ZnHgSe2 (Cm), +2% uniaxial strain along [001]
functional: LAK
calculated band gap: 0.64 eV